According to r²SCAN, Cs$_2$F$_{12}$In$_3$Tl [No. 166] has a calculated SOC-corrected minimum direct gap of 4.46 eV.
At the r²SCAN level, B$_2$O$_6$RbSb [No. 31] shows a calculated SOC-corrected minimum direct gap of 4.12 eV.
According to r²SCAN+rVV10, AgCl$_3$RbTl [No. 11] has a calculated SOC-corrected minimum direct gap of 2.78 eV.
At the r²SCAN+rVV10 level, AuCl$_4$Tl$_5$ [No. 87] shows a calculated SOC-corrected minimum direct gap of 0.76 eV.